Computed values

According to SevenNet-l3i5 (machine-learned potential), Al4Pt2Rh (space group R-3m) has a C44 of 34.60 GPa, a Hill-averaged Poisson ratio of 0.389, a v_L (polycrystal) of 4.833 km/s, a transverse elastic wave velocity in the polycrystal of 2.057 km/s and a Debye temperature (elastic) of 277.6 K. According to MACE-MPA-0 (machine-learned potential), CrZrN (space group P4/nmm) has a C44 of 83.21 GPa, a Hill-averaged Poisson ratio of 0.290, a v_L (polycrystal) of 7.422 km/s, a transverse elastic wave velocity in the polycrystal of 4.036 km/s and a Debye temperature (elastic) of 577.8 K.